{"compound": "fluorite-type americium(IV) oxide", "system": "+1.5% (001) biaxial strain", "method": "PBEsol", "remark": "without LO-TO splitting", "highest optical phonon frequency at Γ [1/cm]": 447}